We ran r²SCAN on interstitial Na at the I1 stacking fault on (0001) in ZnO in P63mc (charge +1) and found that its Bader charge of Na at the lowest-energy site in the fault is 0.83 e, its nearest-neighbour distance of Na at the lowest-energy site in the fault is 2.094 Å, its QTAIM charge of Na at a site remote from the fault is 0.82 e and its shortest interatomic distance to Na at a site far from the fault is 2.151 Å.